* MgNi2SbO6 (space group R3): r2SCAN+U states at the Fermi level 0.21 per eV per atom
* Sc2Zn3Ga (space group Pmm2): DFT-r2SCAN elastic constant (C44) 78.2 GPa, elastic constant (C55) 63.4 GPa, elastic constant (C66) 64.3 GPa